Calculations on a magnesium monovacancy in MgZnSe2 in Pna21 with r2SCAN+rVV10 with HSE06 band edges yield a luminescence band width at 300 K for capture of an electron by the defect with charge -1 of 0.36 eV.

With r2SCAN, we obtain for a CdZnSi2As4(100) slab in I-4 (top layer As, then As and CdZnSi2) an occupied surface-state energy relative to the VBM of 0.13 eV and a scalar surface stress ½ Tr f (positive if tensile) of 1.2 N/m.